Calculations on Na2La2NCl5 [I4/mmm] with PBEsol+D3(BJ) yield a formation energy of -1.8 eV atom⁻¹.